First-principles data

| compound | space group | case | method | remark | result |
|---|---|---|---|---|---|
| GeMoN2S | P3m1 | - | r²SCAN | - | D_calc 5.50 g cm⁻³; energy above the convex hull of competing phases -6 meV/atom; cohesive energy per atom 4.92 eV atom⁻¹ |
| ordered K0.5Li0.5BeF3 | I4_1/a, No. 88 | - | r2SCAN+rVV10 | - | volume 12.8 Å3/atom |
| RbTeO3 | R3m | - | DD-r2SCANH with spin-orbit coupling | - | difference between the lowest direct and fundamental band gaps (E_dir − Eg) in DD-r2SCANH 0.84 eV |
| YCoSi2 | Cmcm, No. 63 | - | r²SCAN | - | α_sol (flat surface) 47 %; plasmonic quality factor −ε1/ε2 at 633 nm 0.00; 633 nm reflectivity 42 % |
| CaGeP2S6 | Pc | - | HSE06 | - | computed E_gap 3.05 eV |
| ordered KBa0.5Sr0.5As | R3m, No. 160 | - | r2SCAN+rVV10 | - | computed Kane energy at the minimum direct band gap 0.07 eV |
| Zr5HTe4 | I4/m | - | optB86b-vdW | - | total magnetic moment per atom 0.00 Bohr magnetons per atom |
| NaBiCr2O8 | I-4m2 | - | r²SCAN | without LO-TO splitting | maximum zone-center phonon frequency (no LO-TO splitting) 928 cm^-1 |
| YMgCBr | P-3m1 | temperature: 300, bands: hse06, carriers: electrons, doping: 19 | strained cells' levels (r2SCAN, without spin-orbit coupling) | - | deformation potential constant E1 for electrons 2.3 eV |
| CaGa3 | Pm-3m, No. 221 | - | r²SCAN | - | D_calc 5.25 g cm⁻³; energy above the convex hull of competing phases 195 meV/atom; cohesive energy per atom 2.94 eV atom⁻¹; total DOS at the Fermi energy 0.36 per eV per atom |
| Li2GeSiO5 | P1, No. 1 | - | r2SCAN+rVV10 | - | D_calc 3.03 g cm⁻³; energy above the convex hull of competing phases 122 meV/atom; cohesive energy per atom 5.29 eV atom⁻¹ |
| WAl2 | Fm-3m, No. 225 | - | HSE06 | - | D_calc 6.91 g cm⁻³ |
| MgB2C2 | Cmce, No. 64 | - | HSE06 | - | total magnetic moment per atom 0.00 Bohr magnetons per atom |
| BaNbSbO6 | Pc, No. 7 | - | r²SCAN | - | hydrostatic piezoelectric coefficient dh 20.7 pC/N; highest piezoelectric charge constant in shear 45.8 pC/N; k²_max (thickness-shear mode) 12.8 % |
| LiNbWO6 | P3, No. 143 | - | r²SCAN | - | frequency of the highest optical mode at q = 0 neglecting LO–TO splitting 939 cm^-1; dominant Raman peak position (120–400 cm⁻¹ window) 231 cm^-1; scattering efficiency S of the strongest band at Raman shifts from 120 to 400 cm⁻¹ 2371.1 10⁻⁹ per cm and steradian; Raman efficiency summed over all non-longitudinal modes between 120 and 400 cm⁻¹ 7027.7 10⁻⁹ per cm and steradian; area of the dominant Raman band in the 120–400 cm⁻¹ window normalised to the whole-spectrum area 24 % |
| Zr7Sn | P4/mmm, No. 123 | - | r²SCAN | - | ρph(300 K) along the best-conducting direction (r2SCAN) 78.46 μΩ-cm; maximum-to-minimum directional resistivity ratio from the r²SCAN functional 1.32; electrical resistivity due to phonon scattering at 77 K, calculated with Ziman's formula and the r2SCAN functional 16.15 μΩ-cm; phonon-limited (1/ρ)(dρ/dT) at T = 300 K from r2SCAN 0.35 % per K; Drude mean free time of electrons at 300 K from the r2SCAN functional 5.8 fs; ħω_p (r²SCAN) 3.14 eV |